DFT-r2SCAN predicts that GaZnLa₆ (space group I4/mmm) has a total magnetic moment per atom of 0.00 μB/atom.
r2SCAN+rVV10 gives Pu₂TlRb₃Se₆ (space group C2/m) an energy above the convex hull of 29 meV per atom, a cohesive energy of 3.83 eV per atom, a ρ of 6.14 g/cc and a formation enthalpy with spin-orbit coupling of -1.457 eV per atom.
DFT-r2SCAN predicts that SnIn₈Mg₂ (space group C2/m) has an indium 5s density of states at the Fermi energy per eV per indium atom of 0.12, an indium 5p density of states at the Fermi energy per eV per indium atom of 0.35, a tin 5s density of states at the Fermi energy per eV per tin atom of 0.099 and a tin 5p density of states at the Fermi energy per eV per tin atom of 0.36.
DFT-r2SCAN predicts that OsBa₃O₆ (space group P-1) has an Os-site μ_spin magnitude (incl. SOC) of 0.82 μB.
DFT-r2SCAN predicts that K5GaO4 (space group Pmmn) has a m*h,a of 8.3 mₑ, a hole effective mass along c of 9.9 mₑ and a b-axis hole effective mass of 17 mₑ.
r2SCAN+U+rVV10 predicts that Mn₂MgK₃Cl₉ (space group P-3m1) has an in-plane electron effective mass m*ab of 3.6 mₑ and an electron m* (∥ c) of 6.9 mₑ.
r2SCAN+U gives CoZnTeO₆ (space group P-31c) a Zn 3d electron count per atom (filled states) of 9.9, a normalized first moment of the occupied Zn 3d projected density of states about the VBM of -4.15 eV, a Co 3d electron count per atom (filled states) of 6.9, a normalized first moment of the occupied Co 3d projected density of states about the VBM of -3.58 eV, a Te 5s electron count per atom (filled states) of 0.7 and a normalized first moment of the occupied Te 5s projected density of states about the VBM of -9.54 eV.
r2SCAN+rVV10 predicts that PtBr₄ (space group P2/c) has an energy above the convex hull of 7 meV per atom, a cohesive energy of 2.72 eV per atom, a ρ of 6.22 g/cc and a formation enthalpy with spin-orbit coupling of -0.307 eV per atom. As measured, PtBr4 (Pbca) has a cohesive energy of 2.43 eV per atom (heats of formation) and a formation enthalpy of -37.4 kcal/mol, or -0.324 eV/atom (298 K).
DFT-r2SCAN gives davidlloydite (Zn₃(AsO₄)₂·4H₂O) an energy above the convex hull of 0.0 meV per atom, a cohesive energy of 3.83 eV per atom and a ρ of 3.73 g/cc.
r2SCAN+rVV10 predicts that AuCl2 (space group P-1) has an elastic tensor component C44 of 5.2 GPa, an elastic tensor component C55 of 8.7 GPa, an elastic tensor component C66 of 1.9 GPa, an elastic tensor component C14 of -3.2 GPa, an elastic tensor component C15 of -2.4 GPa and an elastic tensor component C16 of 1.4 GPa.
DFT-r2SCAN predicts that Ga₂PdY (space group Cmcm) has a formation enthalpy of -0.86 eV per atom.
r2SCAN+U+rVV10 predicts that FeC6O4Cl2·3H2O (space group C2/c) has a bulk-to-shear modulus ratio of 2.21, a speed of longitudinal sound waves of 4.24 km s⁻¹, a transverse acoustic velocity of 2.25 km s⁻¹, an average elastic wave velocity vm of 2.52 km s⁻¹, a θD of 342 K and a glass limit of κ_lat of 1.0 W/(m K).